DFT results

Crystal	Symmetry	Case	Theory	Remark	Result
VAl4O7	Cmcm	evaluated at temperature T = 600 K	r2SCAN+U	-	phonon thermal conductivity in the a direction inside one 100 nm grain 5.0 W/m-K; b-axis lattice thermal conductivity of a single 100 nm grain 5.0 W/m-K; intragrain lattice thermal conductivity along c for a grain size of 100 nm 7.8 W/m-K
Sn2Ba3	P43212	evaluated at temperature T = 300 K	r2SCAN	-	third-order anharmonic force in classically sampled thermal configurations as a percent of the harmonic force 20; percent of heat-carrying phonon scattering due to four-phonon processes 7; Wigner coherence term as a percentage of total κL 19
VGa3O7	R3m	CB electrons	HSE06+SOC	The electrons are so heavy that they may hop rather than move in bands, which the calculation assumes	thermopower at 900 K for a doping level of 1e+18 cm⁻³ -884 μV/K; thermopower at 900 K for a doping level of 1e+19 cm⁻³ -686 μV/K; thermopower at 900 K for a doping level of 1e+20 cm⁻³ -487 μV/K; thermopower at 900 K for a doping level of 1e+21 cm⁻³ -287 μV/K
FeMg2Na2H8	Pbam	-	r2SCAN	-	highest polar LO phonon frequency 1790 1/cm